1. phosphorus trifluoride in R3m: the Bethe-Salpeter equation for an X-ray absorption spectrum (on r2SCAN's bands) cross-section at the first peak of the P K edge by the Bethe-Salpeter equation 1.27 Mb